Simulation summary

Crystal; Space group; System; Functional; Remark; Result
ZrFe6Ge6; P6/mmm; (10-11) surface, 7.6 Å film; r²SCAN; not the ground state; "electronic density of states near the Fermi level (within about 0.2 eV) 0.556 states/eV per atom; spin polarization near EF -12.84 %; maximum site-projected spin moment 2.896 μB"
Ti6Sn2O; Fm-3m; -; r2SCAN+D3(BJ); -; electronic density of states near the Fermi level (within about 0.2 eV) 1.206 states/eV per atom